Calculated properties

a-InGaZnO4 (cooling rate 3 K/ps), Ga atom (bonded to 4 O; to 5 O without the defect; 2.73 Å from the defect) at interstitial H (charge -1; as H on metal; nearest metals In at 1.7 Å, Zn at 2.5 Å, Ga at 2.7 Å, Ga at 2.7 Å and Ga at 3.6 Å) | HSE06 on r²SCAN geometries (remark: such values missed their lab check; a learned potential made the glass; usually not the lowest form at this charge; includes a lasting rearrangement of the glass; the sign means little, as η is near 1) | NQCC C_Q for Ga-71: -11.8 MHz
amorphous 5:1:3 indium-gallium-zinc oxide, Ga atom (bonded to 4 O; 2.79 Å from the defect) at an O vacancy (charge 0; the missing O was bonded to 2 In, 1 Ga and 1 Zn; nearest metals In at 1.6 Å, In at 2.0 Å, Zn at 2.5 Å, Ga at 2.8 Å and Zn at 3.6 Å) | r2SCAN meta-GGA (remark: such values missed their lab check; a learned potential made the glass) | NQCC C_Q for Ga-71: 17.3 MHz | EFG asymmetry parameter η: 0.68
amorphous In-Ga-Zn oxide (In:Ga:Zn = 3:1:1), Ga atom (bonded to 4 O at 1.81 to 1.93 Å), defect-free, quenched sample 3 | HSE06 on r²SCAN geometries (remark: such values missed their lab check; a learned potential made the glass) | NQCC C_Q for Ga-71: -22.5 MHz
amorphous gallium zinc oxide with an atomic Ga:Zn ratio of 5:1, Ga atom (bonded to 5 O at 1.86 to 2.06 Å), undefected host, quenched structure no. 2 | HSE06 on r²SCAN geometries (remark: such values missed their lab check; a learned potential made the glass) | NQCC C_Q for Ga-71: -17.8 MHz
amorphous Ga2O3, Ga atom (bonded to 4 O; 3.79 Å from the defect) at an O vacancy holding two H (charge 0; as two H on metals; the missing O was bonded to 3 Ga; nearest metals Ga at 1.8 Å, Ga at 1.8 Å, Ga at 2.5 Å, Ga at 3.1 Å and Ga at 3.5 Å) | r2SCAN meta-GGA (remark: such values missed their lab check; a learned potential made the glass; the sign means little, as η is near 1) | NQCC C_Q for Ga-71: -12.3 MHz | EFG asymmetry parameter η: 0.98
amorphous 2:2:1 indium-gallium-zinc oxide, Ga atom (bonded to 6 O; 3.34 Å from the defect) at interstitial H (charge -1; as a hydroxyl; nearest metals Zn at 2.4 Å, In at 2.7 Å, In at 2.8 Å, Ga at 2.9 Å and In at 3.1 Å) | HSE06 on r²SCAN geometries (remark: such values missed their lab check; a learned potential made the glass; metals trap two of the electrons, and in HSE06 such forms are almost never as stable as charge +1) | NQCC C_Q for Ga-71: 6.8 MHz
amorphous indium gallium oxide with an atomic In:Ga ratio of 1:1, Ga atom (bonded to 5 O at 1.85 to 2.07 Å), undefected host, quenched structure no. 1 | r²SCAN with semicore states (remark: such values missed their lab check; a learned potential made the glass; the sign means little, as η is near 1) | NQCC C_Q for Ga-71: -19.1 MHz
amorphous indium gallium oxide with an atomic In:Ga ratio of 1:2, Ga atom (bonded to 5 O; 3.62 Å from the defect) at interstitial H (charge -1; as a hydroxyl; nearest metals In at 2.6 Å, In at 2.7 Å, Ga at 2.9 Å, Ga at 3.0 Å and Ga at 3.2 Å) | r2SCAN meta-GGA (remark: such values missed their lab check; a learned potential made the glass; metals trap two of the electrons, and in HSE06 such forms are almost never as stable as charge +1; includes a lasting rearrangement of the glass) | NQCC C_Q for Ga-71: 17.8 MHz | EFG asymmetry parameter η: 0.47
amorphous indium gallium oxide with an atomic In:Ga ratio of 2:1, Ga atom (bonded to 5 O; to 4 O without the defect; 3.54 Å from the defect) at an O vacancy holding one H (charge -1; as H on metal; the missing O was bonded to 3 In and 1 Ga; nearest metals In at 1.7 Å, Ga at 2.2 Å, In at 2.2 Å, Ga at 2.5 Å and Ga at 3.5 Å) | r2SCAN meta-GGA (remark: such values missed their lab check; a learned potential made the glass; metals trap two of the electrons, and in HSE06 such forms are almost never as stable as charge +1) | NQCC C_Q for Ga-71: -17.4 MHz | EFG asymmetry parameter η: 0.82
amorphous 1:3:2 indium-gallium-zinc oxide, Ga atom (bonded to 4 O at 1.81 to 1.90 Å) (the higher in coupling of 2 such), undefected host, quenched structure no. 7 | HSE06 on r²SCAN geometries (remark: such values missed their lab check; a learned potential made the glass) | NQCC C_Q for Ga-71: 20.4 MHz
amorphous 2:3:1 indium-gallium-zinc oxide, Ga atom (bonded to 5 O; 3.81 Å from the defect) at an O vacancy (charge 0; the missing O was bonded to 2 In and 1 Ga; nearest metals In at 2.2 Å, In at 2.3 Å, Ga at 2.9 Å, In at 3.0 Å and Zn at 3.4 Å) | r2SCAN meta-GGA (remark: such values missed their lab check; a learned potential made the glass; it may ionize in a larger cell) | NQCC C_Q for Ga-71: 13.5 MHz | EFG asymmetry parameter η: 0.41
amorphous In-Ga-Zn oxide (In:Ga:Zn = 2:1:1), Ga atom (bonded to 4 O; 3.09 Å from the defect) at an O vacancy (charge +2; the missing O was bonded to 3 In and 1 Zn; nearest metals Zn at 2.1 Å, In at 2.2 Å, In at 2.8 Å, In at 2.9 Å and Ga at 3.1 Å) | LAK on r²SCAN geometries (remark: such values missed their lab check; a learned potential made the glass; includes a lasting rearrangement of the glass) | NQCC C_Q for Ga-71: 14.1 MHz